An In atom (bonded to 5 O; 3.20 Å from the defect) at an O vacancy holding two H (charge +2; as one H on metal and a hydroxyl; the missing O was bonded to 1 In, 1 Ga and 1 Zn; nearest metals Zn at 1.9 Å, Ga at 2.0 Å, In at 2.5 Å, Ga at 2.7 Å and Ga at 3.1 Å) in amorphous InGaZnO4 was studied in LAK on r2SCAN geometries (remark: such values missed their lab check, which had only other elements; a learned potential made the glass; the sign means little, as η is near 1), where its ¹¹⁵In NQCC (C_Q) equals 184 MHz.